First-principles data

Crystal	Symmetry	System	Functional	Remark	Mean outward shift of the defect site's first shell of neighbours [Å]	Largest shift of a host atom [Å]
GaCu2Y3Mg3	P31m	neutral Cu monovacancy, 27-atom cell	r²SCAN	-	0.056	0.074
Pb3S2Se	P4/mmm	neutral Pb vacancy (next to 6 S), 24-atom cell	r²SCAN	-	0.034	0.234
In2Ga5P2As5	Imm2	neutral In vacancy (next to 4 As), 28-atom cell	r²SCAN	-	-0.206	0.216
AuPd3Ca2Si4	P-4m2	neutral Pd-on-Ca antisite, 30-atom cell	PBEsol	-	-0.015	0.097
SnCsF3	Pnma	neutral Cs monovacancy, 40-atom cell	r²SCAN	-	0.139	0.676
ZrMoCN	P3	neutral Mo vacancy (6-fold site), 36-atom cell	r²SCAN	-	-0.179	0.645
HfMnInS3	Cmcm	neutral S vacancy (4-fold site), 36-atom cell	r²SCAN	not the ground state	0.212	0.273
HfSc2B6	P6/mmm	neutral Sc monovacancy, 27-atom cell	r²SCAN	-	0.029	0.051